Calculated properties

Q: What does r2SCAN meta-GGA give for In (space group I4/mmm) (body-centred tetragonal structure, in tension along [001], other stresses relaxed) (remark: in r2SCAN the structure is unstable, or nearly so, even before it's strained)?
A: The transverse strain (along [100], at 15% tensile strain) is -4.6 %, the transverse strain (along [100], at 17.5% tensile strain) is -5.1 %, the transverse strain (along [100], at 20% tensile strain) is -5.5 %, the transverse strain (along [100], at 22.5% tensile strain) is -5.8 %, the transverse strain (along [100], at 25% tensile strain) is -6.0 % and the transverse strain (along [100], at 27.5% tensile strain) is -6.2 %.

Task: estimate the r2SCAN meta-GGA result for an ordered alloy with C on 1 of 16 Si sites in Si (space group Fd-3m) (neutral Si15C cell of symmetry F-43m, in tension along [111], other stresses relaxed).
Answer: transverse strain (along [1-10], at 1% tensile strain) -0.2 %, transverse strain (along [1-10], at 2.5% tensile strain) -0.4 %, transverse strain (along [1-10], at 5% tensile strain) -0.7 %, transverse strain (along [1-10], at 7.5% tensile strain) -1.1 %, transverse strain (along [1-10], at 8.8% tensile strain) -1.2 % and transverse strain (along [1-10], at 10% tensile strain) -1.3 %

Q: What does r2SCAN meta-GGA give for La2O3 (space group P-3m1) (A-type structure, in tension along [0001], other stresses relaxed)?
A: The transverse strain (along [2-1-10], at 1% tensile strain) is -0.2 %, the transverse strain (along [2-1-10], at 2.5% tensile strain) is -0.6 %, the transverse strain (along [2-1-10], at 5% tensile strain) is -1.2 %, the transverse strain (along [2-1-10], at 7.5% tensile strain) is -1.7 %, the transverse strain (along [2-1-10], at 10% tensile strain) is -2.2 % and the transverse strain (along [2-1-10], at 12.5% tensile strain) is -2.6 %.

Q: What does r2SCAN meta-GGA give for TiN (space group Fm-3m) (under a constant hydrostatic pressure of 4 GPa, in tension along [111], other stresses relaxed, stress and strain counted from the hydrostatic state) (remark: past the first instability in r2SCAN)?
A: The transverse strain (along [1-10], at 32.5% tensile strain) is -4.1 %, the transverse strain (along [1-10], at 35% tensile strain) is -4.2 %, the transverse strain (along [1-10], at 37.5% tensile strain) is -4.3 %, the transverse strain (along [1-10], at 40% tensile strain) is -4.4 %, the transverse strain (along [1-10], at 42.5% tensile strain) is -4.6 % and the transverse strain (along [1-10], at 45% tensile strain) is -4.8 %.

Task: estimate the r2SCAN meta-GGA result for C (space group Fd-3m) ([111] compression with full transverse and shear relaxation).
Answer: transverse strain (perpendicular to the load and to [1-10], at 12% compressive strain) 1.0 %, transverse strain (perpendicular to the load and to [1-10], at 14% compressive strain) 1.3 %, transverse strain (perpendicular to the load and to [1-10], at 16% compressive strain) 1.6 %, transverse strain (perpendicular to the load and to [1-10], at 18% compressive strain) 2.0 %, transverse strain (perpendicular to the load and to [1-10], at 20% compressive strain) 2.5 % and transverse strain (perpendicular to the load and to [1-10], at 22% compressive strain) 3.2 %

Task: estimate the r2SCAN meta-GGA result for InSb (space group F-43m) (in tension along [111], other stresses relaxed).
Answer: transverse strain (along [1-10], at 1% tensile strain) -0.2 %, transverse strain (along [1-10], at 2.5% tensile strain) -0.5 %, transverse strain (along [1-10], at 5% tensile strain) -1.0 %, transverse strain (along [1-10], at 7.5% tensile strain) -1.4 %, transverse strain (along [1-10], at 10% tensile strain) -1.7 % and transverse strain (along [1-10], at 12.5% tensile strain) -1.9 %

Task: estimate the r2SCAN meta-GGA result for TiSi₂ (space group Fddd) (C54 structure, axes b < a < c, in compression along [001], other stresses relaxed).
Answer: transverse strain (perpendicular to the load and to [100], at 12% compressive strain) 5.2 % and transverse strain (perpendicular to the load and to [100], at 14% compressive strain) 6.9 %

Task: estimate the r2SCAN meta-GGA result for Mo (space group Im-3m) (tensile axis ∥ [211], all other σ_ij = 0).
Answer: transverse strain (along [01-1], at 1% tensile strain) -0.3 %, transverse strain (along [01-1], at 2.5% tensile strain) -0.7 %, transverse strain (along [01-1], at 5% tensile strain) -1.5 %, transverse strain (along [01-1], at 7.5% tensile strain) -2.3 %, transverse strain (along [01-1], at 10% tensile strain) -3.2 % and transverse strain (along [01-1], at 12.5% tensile strain) -4.1 %

Q: What does r²SCAN+rVV10 give for MoS₂ (space group P6₃/mmc) (2H phase, stretched in the [2-1-10] direction, transverse and shear stresses relaxed)?
A: The transverse strain (perpendicular to the load and to [0001], at 15% tensile strain) is -5.2 %.

Q: What does r2SCAN meta-GGA give for Ru (space group P6₃/mmc) (tensile axis ∥ [10-10], all other σ_ij = 0)?
A: The transverse strain (along [-12-10], at 1% tensile strain) is -0.3 %, the transverse strain (along [-12-10], at 2.5% tensile strain) is -0.6 %, the transverse strain (along [-12-10], at 5% tensile strain) is -1.0 %, the transverse strain (along [-12-10], at 7.5% tensile strain) is -1.4 %, the transverse strain (along [-12-10], at 10% tensile strain) is -1.7 % and the transverse strain (along [-12-10], at 12.5% tensile strain) is -1.9 %.

Task: estimate the r2SCAN meta-GGA result for RuAl (space group Pm-3m) (in compression along [100], other stresses relaxed).
Answer: transverse strain (along [010], at 12% compressive strain) 4.1 %, transverse strain (along [010], at 14% compressive strain) 5.0 % and transverse strain (along [010], at 16% compressive strain) 6.1 %

Task: estimate the r2SCAN meta-GGA result for GaAs (space group F-43m) (in tension along [211], other stresses relaxed).
Answer: transverse strain (perpendicular to the load and to [01-1], at 15% tensile strain) -2.5 %, transverse strain (perpendicular to the load and to [01-1], at 17.5% tensile strain) -2.8 %, transverse strain (perpendicular to the load and to [01-1], at 20% tensile strain) -3.3 % and transverse strain (perpendicular to the load and to [01-1], at 22.5% tensile strain) -3.2 %

Q: What does r2SCAN meta-GGA give for LiNbO3 (space group R3c) (LiNbO3-type structure, in tension along [0001], other stresses relaxed) (remark: past the first instability in r2SCAN)?
A: The transverse strain (perpendicular to the load and to [2-1-10], at 27.5% tensile strain) is -2.1 %.

Task: estimate the r2SCAN meta-GGA result for TiBaO₃ (space group P4mm) (tetragonal perovskite structure, in tension along [100], other stresses relaxed) (remark: in r2SCAN the structure is unstable, or nearly so, even before it's strained).
Answer: transverse strain (perpendicular to the load and to [010], at 30% tensile strain) -5.8 % and transverse strain (perpendicular to the load and to [010], at 32.5% tensile strain) -5.9 %

Q: What does r2SCAN meta-GGA give for Al (space group Fm-3m) (tensile axis ∥ [210], all other σ_ij = 0)?
A: The transverse strain (perpendicular to the load and to [001], at 1% tensile strain) is -0.3 %, the transverse strain (perpendicular to the load and to [001], at 2.5% tensile strain) is -0.6 %, the transverse strain (perpendicular to the load and to [001], at 5% tensile strain) is -1.1 %, the transverse strain (perpendicular to the load and to [001], at 7.5% tensile strain) is -1.5 %, the transverse strain (perpendicular to the load and to [001], at 10% tensile strain) is -1.7 % and the transverse strain (perpendicular to the load and to [001], at 12.5% tensile strain) is -1.8 %.

Q: What does r2SCAN meta-GGA give for an ordered alloy with Sc on 1 of 2 Ga sites in GaN (space group P63mc) (wurtzite structure, neutral GaScN2 cell of symmetry P3m1, Sc fills whole (0001) planes, in tension along [0001], other stresses relaxed)?
A: The transverse strain (along [2-1-10], at 1% tensile strain) is -0.3 %, the transverse strain (along [2-1-10], at 2.5% tensile strain) is -0.7 %, the transverse strain (along [2-1-10], at 5% tensile strain) is -1.4 %, the transverse strain (along [2-1-10], at 7.5% tensile strain) is -2.0 %, the transverse strain (along [2-1-10], at 10% tensile strain) is -2.4 % and the transverse strain (along [2-1-10], at 12.5% tensile strain) is -2.8 %.